Q: What does CHGNet 0.3.0 (machine-learned potential) give for Li<sub>2</sub>PbSi (P6<sub>3</sub>/mmc) (at a pressure of 0.5 GPa)?
A: The volume is 21.1 Å³ per atom.